Simulation summary

LuNi2P2 (P-3m1) was studied in r2SCAN meta-GGA, where its enthalpy of formation equals -1.00 eV per atom.
La2SrSe2F4 (I4/mmm) was studied in DD-RSH-CAM, where its computed energy band gap equals 2.88 eV.
Within GGA-PBEsol, Be2Cd2SeTe3 (P3m1) is found to have a volume per atom of 26.4 Å^3/atom.
CuO2F6 (P-1) (at 1 GPa) was studied in r2SCAN+D3(BJ), where its lowest zone-center optical phonon frequency (negative if imaginary) equals 73.59 cm⁻¹.
GaNaSeTe (I212121) was studied in r2SCAN meta-GGA, where its conduction-band effective mass equals 0.23 m0.
Within GGA-PBEsol, the W-Ir-Cu-Al compound WIrCuAl3 (P2/m) is found to have a density of states N(E) averaged over approximately E_F ± 0.2 eV of 0.577 states/eV per atom, a polycrystalline shear modulus in the Voigt-Reuss-Hill approximation of 50.99 GPa, a VRH Young's modulus of 135.7 GPa, an intraband plasma frequency ω_p (isotropic average) of 4.064 eV, a ρ_0λ averaged over transport directions of 14.16 10⁻¹⁶ Ω m² and a Poisson's ratio from the Hill-averaged bulk and shear moduli of 0.331.
Within GGA-PBEsol, Hg2Mg3ZnS6 (Cm) is found to have an enthalpy of formation of -0.90 eV per atom.
the Ag-Cu-Al compound Ag3CuAl2 (P3m1) was studied in EAM (force field), where its elastic stiffness c44 equals 22.22 GPa, its Poisson's ratio from the Hill-averaged bulk and shear moduli equals 0.364, its aggregate compressional wave velocity V_P equals 4.363 km/s, its transverse wave speed c_T in a polycrystalline solid equals 2.017 km/s and its Debye temperature from elastic wave velocities equals 266.8 K.
Sr2ZnO2ClBr (I4mm) was studied in MACE-MPA-0 (machine-learned potential), where its elastic stiffness c44 equals 20.12 GPa, its Poisson's ratio from the Hill-averaged bulk and shear moduli equals 0.216, its aggregate compressional wave velocity V_P equals 3.785 km/s, its transverse wave speed c_T in a polycrystalline solid equals 2.277 km/s and its Debye temperature from elastic wave velocities equals 276.7 K.
Tl2ZrF6 (P-3m1) was studied in WC, where its computed E_g^dir equals 4.987 eV.
Within r2SCAN+SOC, HfAuCu4 (F-43m) (at 2 GPa) is found to have a volume per atom of 13.4 Å^3/atom.
strontium iridium aluminum silicide (SrIrAl4Si2) (P4/mmm) (cell parameters taken from CaIrAl4Si2) was studied in HSE06 hybrid DFT, where its computed energy band gap equals 0.00 eV.
Within PET-MAD-S 1.6 (machine-learned potential), cadmium mercury zinc sulfide (Cd2HgZnS4) (P-4m2) is found to have a polycrystalline shear modulus in the Voigt-Reuss-Hill approximation of 19.07 GPa, a VRH Young's modulus of 51.88 GPa, an elastic stiffness c11 of 90.99 GPa, an elastic stiffness c12 of 37.03 GPa, an elastic stiffness c13 of 55.32 GPa and an elastic stiffness c33 of 81.16 GPa.
Within r2SCAN meta-GGA, AlB4N5 (R3m) (under 20 GPa pressure) (remark: without LO-TO splitting) is found to have a highest optical phonon frequency at Γ of 1325 cm⁻¹.
ZnCuAgSiS4 (I-4) was studied in r2SCAN meta-GGA (remark: without LO-TO splitting), where its highest optical phonon frequency at Γ equals 497 cm⁻¹.
SrCuSn (P4/nmm) was studied in PET-OMat-S (machine-learned potential), where its elastic stiffness c44 equals 13.13 GPa, its Poisson's ratio from the Hill-averaged bulk and shear moduli equals 0.303, its aggregate compressional wave velocity V_P equals 3.462 km/s, its transverse wave speed c_T in a polycrystalline solid equals 1.839 km/s and its Debye temperature from elastic wave velocities equals 205.5 K.
the Zr-Ti-Ta-Mo compound ZrTiTa2Mo6 (Amm2) was studied in HISS, where its computed energy band gap equals 0.00 eV.
cesium lithium titanium fluoride (CsLiTiF6) (P312) was studied in GGA-PBEsol (remark: without LO-TO splitting), where its highest optical phonon frequency at Γ equals 598 cm⁻¹.
Within DFT-LDA, BiScSb2Te6 (R3m) is found to have a computed energy band gap of 0.36 eV.
Within PET-OMat-S (machine-learned potential), LaLuO3 (P3m1) (at 6 GPa) (remark: without LO-TO splitting) is found to have a highest optical phonon frequency at Γ of 533 cm⁻¹.
the Zr-Ni-Cu compound Zr4NiCu3 (P4/mmm) was studied in PET-OMat-S (machine-learned potential), where its volume per atom equals 17.1 Å^3/atom.
Sn2Cs2Br2Cl3I (Amm2) was studied in r2SCAN meta-GGA, where its volume per atom equals 38.9 Å^3/atom.
Within r2SCAN-L, SbAsN6 (R3) is found to have a harmonic mean of the directional hole effective masses of 0.575 m0.
Within GGA-PBEsol, BaIn2O4 (P21/m) is found to have a harmonic mean of the directional hole effective masses of 1.419 m0, a polycrystalline shear modulus in the Voigt-Reuss-Hill approximation of 41.54 GPa, a VRH Young's modulus of 110.3 GPa, a Poisson's ratio from the Hill-averaged bulk and shear moduli of 0.328, an aggregate compressional wave velocity V_P of 4.973 km/s and a transverse wave speed c_T in a polycrystalline solid of 2.515 km/s.
Within MACE-MPA-0 (machine-learned potential), Cs3Li3P2 (R-3m) is found to have an enthalpy of formation of -0.39 eV per atom.
Ag2Tl2SeTe (P-6m2) was studied in GGA-PBEsol, where its elastic stiffness c44 equals 16.02 GPa, its Poisson's ratio from the Hill-averaged bulk and shear moduli equals 0.331, its aggregate compressional wave velocity V_P equals 2.627 km/s, its transverse wave speed c_T in a polycrystalline solid equals 1.321 km/s and its Debye temperature from elastic wave velocities equals 147.7 K.
MgHfAg2 (Fm-3m) was studied in DFT-LDA, where its K_0 equals 121 GPa.
Within GGA-PBEsol, copper tin antimonide (CuSnSb2) (Cmmm) is found to have a volume per atom of 23.6 Å^3/atom.
Y2NiGeO6 (R-3) was studied in r2SCAN+rVV10 (remark: doubtful), where its harmonic mean of the directional hole effective masses equals 1.409 m0.
Within r2SCAN meta-GGA, the Y-Sc-Cu-Ga compound YScCu2Ga2 (P-3m1) (remark: without LO-TO splitting) is found to have a highest optical phonon frequency at Γ of 244 cm⁻¹.
the Ca-Au-Bi compound Ca2AuBi (Fm-3m) (biaxial ε_∥ = -2.25%, (001) plane) was studied in HSE06 hybrid DFT, where its volume per atom equals 26.6 Å^3/atom.
Within MACE-MPA-0 (machine-learned potential), AgPdO2 (Pmmm) is found to have a volume per atom of 14.0 Å^3/atom.